DFT results

r²SCAN ΔSCF on r²SCAN+rVV10 geometries run on hydroxylated α-cristobalite SiO₂(101) (single silanols, 4.9 OH/nm²), C atom (in C8H21HfO4; bonded to 3 H and C; C-C 1.52 Å; one of 2 alike) of reacted Hf(OEt)4 (turned into C8H21HfO4 (with H from the slab, on O)), adsorption density 0.61 nm⁻² (remark: its lab check passed, but had no case like this; other products may be lower) finished: core-level C 1s binding energy (from the vacuum level of the adsorbate-free surface, calibrated to one measured line) = 289.75 eV